Computed values

Within r2SCAN+rVV10, LiCaBr3 [P21/m] is found to have a formation energy of -2.06 eV per atom.

Within r2SCAN+rVV10, MgC20N2F28 [P-1] is found to have an electron DOS effective mass of 1.2 m0, an electron effective density of states (Nc) at 300 K of 3.2e+19 cm⁻³, an energy separation between the two lowest conduction bands of 0.35 eV, a density of states effective mass of holes of 16 m0, an effective valence band density of states (300 K) of 1.6e+21 cm⁻³ and a valence-band separation Ev1 − Ev2 of 0.11 eV.

Within r2SCAN, the 99Ru nuclear gamma resonance (NGR) spectrum of Fe3RuRh12 intermetallic [P4/mmm] is found to have a Ru Mössbauer isomer shift with respect to ruthenium metal of -0.08 mm/s and an eQV_zz(Ru) of -0.03 mm/s.

Within r2SCAN+rVV10, C12H16CaK2N12O16 [C2/m] is found to have an electron DOS effective mass of 4.8 m0, an electron effective density of states (Nc) at 300 K of 2.6e+20 cm⁻³, an energy separation between the two lowest conduction bands of 0.02 eV, a mh* of 18 m0, a density of states effective mass of holes of 16 m0 and an effective valence band density of states (300 K) of 1.6e+21 cm⁻³.

strontium zinc tin silicide (SrZn2SnSi) [I4mm] was studied in r2SCAN, where its formation energy equals -0.33 eV per atom.

Within HSE06, francium rubidium fluoride (Fr5RbF6) [C2/m] is found to have a theoretical energy band gap of 6.33 eV.

In3CrF6 [Fm-3m] was studied in r2SCAN+U, where its electric field gradient Vzz at Cr equals 0.00 ×10²¹ V/m², its electric field gradient Vzz at F equals 7.22 ×10²¹ V/m² and its ηQ(F) equals 0.00.

Cs4Y3ScTe8 [R-3m] was studied in r2SCAN+rVV10, where its occupied Te 5s band centre relative to the VBM equals -10.26 eV, its 5p-projected electron count per Te site in the occupied bands equals 4.9 and its occupied Te 5p band centre relative to the VBM equals -1.71 eV.

BaAuGa2Sn intermetallic [I4mm] was studied in r2SCAN, where its shear modulus equals 23.1 GPa, its elastic modulus (E) equals 61.1 GPa, its Poisson's ratio equals 0.32, its calculated density equals 7.96 g cm⁻³, its B equals 57.7 GPa and its universal elastic anisotropy index equals 0.24.

Within r2SCAN, Ca5Al2Ge2N8 [Pbcn] is found to have a me* along a of 0.38 m0, an effective mass of electrons along the crystallographic c axis of 0.38 m0 and an electron effective mass along the b axis of 0.39 m0.

Within r2SCAN, Mg4Pt4Si3 [C2/c] is found to have a Pt 5d PDOS at EF (states/eV/Pt atom) of 0.11 and a Si 3p PDOS at EF (states/eV/Si atom) of 0.22.

neptunium beryllium phosphide (NpBeP) [P6_3/mmc] was studied in r2SCAN, where its electric field gradient Vzz at Be equals -0.22 ×10²¹ V/m², its ηQ(Be) equals 0.06, its absolute value of eQV_zz/h at the beryllium nucleus equals 0.278 MHz, its highest Be NQR frequency equals 0.139 MHz, its electric field gradient Vzz at P equals -0.94 ×10²¹ V/m² and its ηQ(P) equals 0.38.

Ta8O13(SO4)8 [R-3] was studied in r2SCAN shifted to the HSE06 gap, where its n(0) equals 1.83, its high-frequency dielectric constant equals 3.37, its refractive index n (λ = 589 nm) equals 1.90, its optical birefringence (λ → ∞) equals 0.012, its birefringence at a wavelength of 589 nm equals 0.032 and its direct absorption onset at α = 1 μm⁻¹ equals 2.18 eV.

Within HSE06, BaN2 (barium diazenide) [I4/mmm] is found to have a highest N on-site moment magnitude within atom-centered spheres of 0.26 Bohr magnetons.

Within r2SCAN, FeNi2Rh intermetallic [I4/mmm] is found to have an electric field gradient Vzz at Fe of 1.18 ×10²¹ V/m², a ηQ(Fe) of 0.00, an electric field gradient Vzz at Ni of -1.97 ×10²¹ V/m², a ηQ(Ni) of 0.00, an absolute value of eQV_zz/h at the nickel nucleus of 7.70 MHz and a highest Ni NQR frequency of 3.85 MHz.

Within r2SCAN shifted to the HSE06 gap, cesium thallium magnesium fluoride (Cs2TlMg2F7) [I4/mmm] is found to have a n(0) of 1.62, a high-frequency dielectric constant of 2.63, a refractive index n (λ = 589 nm) of 1.64, an optical birefringence (λ → ∞) of 0.005, a birefringence at a wavelength of 589 nm of 0.006 and an Abbe number of 51.

KNaPtF6 [P312] was studied in r2SCAN + spin-orbit coupling, where its valence-band spin-orbit splitting ΔSO equals 0.69 eV, its spin-splitting energy ΔE (VB) equals 6 meV and its CB spin splitting equals 29 meV.

La6RhSe3S2 [C2/m] was studied in r2SCAN+rVV10, where its formation energy equals -2.07 eV per atom.

Within GW (G₀W₀@r2SCAN), CsBrF4 (cesium tetrafluoridobromate(III)) [Immm] is found to have a theoretical energy band gap of 7.53 eV.

ScNb5 intermetallic [Cmmm] was studied in r2SCAN, where its NN Nb–Nb separation equals 2.79 Å and its nearest-neighbour Sc–Nb distance equals 2.94 Å.

sodium lithium neptunium bromide (NaLi2NpBr6) [R3] was studied in r2SCAN+rVV10, where its magnetic moment equals 0.00 μB/atom.

Within r2SCAN+rVV10, Tl2SrPaBr8 [P2/m] is found to have a 4p-projected electron count per Br site in the occupied bands of 5.4 and an occupied Br 4p band centre relative to the VBM of -3.18 eV.

Within r2SCAN+rVV10, C15H24CrN3 [R3] is found to have a theoretical Eg^dir of 4.01 eV.

Pd4Pt [I4/m] was studied in r2SCAN, where its palladium site moment equals 0.43 Bohr magnetons and its platinum site moment equals 0.58 Bohr magnetons.

Zr5Pb3Si [P63/mcm] was studied in r2SCAN, where its density of states at the Fermi level equals 0.58 per eV per atom.

Within r2SCAN, SrLaPt2 [Amm2] is found to have a bare plasma frequency ωpl of 4.13 eV, an RMS Fermi velocity of 5.58 ×10⁵ m/s, a bulk resistivity × electron mean free path of 16.8 ×10⁻¹⁶ Ω m², a lowest plasma frequency ωp of 3.64 eV, a ħω_p (max) of 4.46 eV and a ρλ product along the best axis of 15.2 ×10⁻¹⁶ Ω m².

Sr4GaSn3 intermetallic [Pmm2] was studied in r2SCAN, where its nearest-neighbour Ga–Sn distance equals 2.85 Å, its NN Sn–Sn separation equals 2.93 Å, its nearest-neighbour Sr–Ga distance equals 3.40 Å and its nearest-neighbour Sr–Sn distance equals 3.45 Å.

Within HSE06, manganese tin fluoride (MnSn2F6) [P-3m1] is found to have a theoretical energy band gap of 3.83 eV.

Within r2SCAN + spin-orbit coupling, Ag2MgGeS4 [I-4] is found to have a r²SCAN bandgap including SOC of 1.73 eV.

LaPdAuSn intermetallic [P-3m1] was studied in r2SCAN, where its 5d-projected electron count per Au site in the occupied bands equals 9.6, its centre of gravity of the occupied Au 5d states with respect to the Fermi energy equals -4.80 eV, its 5s-projected electron count per Sn site in the occupied bands equals 1.4, its centre of gravity of the occupied Sn 5s states with respect to the Fermi energy equals -7.52 eV, its 5p-projected electron count per Sn site in the occupied bands equals 2.9 and its centre of gravity of the occupied Sn 5p states with respect to the Fermi energy equals -2.63 eV.

Within r2SCAN, francium palladium fluoride (FrPdF5) [Imma] is found to have a nearest-neighbour Pd–F distance of 1.90 Å and a nearest-neighbour Fr–F distance of 3.03 Å.

Within r2SCAN, Tl2Ag(CO3)2 [C2/m] is found to have a 2p-projected electron count per C site in the occupied bands of 1.4, an occupied C 2p band centre relative to the VBM of -6.52 eV, a 2p-projected electron count per O site in the occupied bands of 4.7 and an occupied O 2p band centre relative to the VBM of -3.75 eV.